DFT results

| Compound | Symmetry | Case | Functional | Result | measured |
|---|---|---|---|---|---|
| wurtzite InSb | - | - | PET-OMat-S (machine-learned potential) | shear modulus (Hill average) 19.25 GPa; Young's modulus (Hill average) 49.76 GPa; elastic constant C11 67.13 GPa; elastic constant C12 30.55 GPa; elastic constant C13 20.93 GPa; elastic constant C33 81.01 GPa | InSb (F-43m): shear modulus = 23 GPa (isotropic average); InSb (zincblende, F-43m): Young's modulus = 61.9 GPa (isotropic polycrystal average) |
| TiNbN2 | P4/mmm | +2.4% biaxial strain in the (110) plane | r2SCAN | density of states within about 0.2 eV of the Fermi level 0.497 states/eV per atom; mean Fermi velocity 7.186 10⁵ m/s; energy relative to the unstrained cell 24.87 meV/atom; mean in-plane stress, positive in tension 15.49 GPa | - |
| ScLuSi₂O₇ | No. 5 | ε_[100] = -2.25%, uniaxial | PBE | lattice constant a 6.513 Å; lattice constant b 8.776 Å; lattice constant c 4.778 Å; density 4.831 g/cm³; mean distance to the nearest neighbour 1.732 Å; shortest distance from Lu to its first shell of neighbours 2.171 Å | - |
| willemite-II Si₃N₄ | - | - | HSE06 | calculated band gap 5.5 eV | Si3N4 (amorphous): band gap = 5.0 eV (298 K) |
| InAlPAs | P3m1 | - | GW (G₀W₀@PBE) | calculated band gap 1.6 eV | - |
| SnW₃S₅Se₃ | No. 156 | ε_[112̄0] = -4.5%, uniaxial | r2SCAN+rVV10 | calculated band gap 0.0 eV | - |
| Sn₅CuO₆ | No. 99 | (001)-plane biaxial strain: +2.4%, cell clamped out of plane | LDA | density of states within about 0.4 eV of the Fermi level 0.162 states/eV per atom; energy relative to the unstrained cell 12.39 meV/atom; mean in-plane stress, positive in tension 4.830 GPa | - |
| ZnSn₂CuO₄ | No. 99 | - | PBE+D3(BJ) | density 6.177 g/cm³; mean distance to the nearest neighbour 2.054 Å; lattice constant a 3.846 Å; lattice constant c 7.822 Å; mean distance from the Cu site to its 4 nearest neighbours 1.953 Å | - |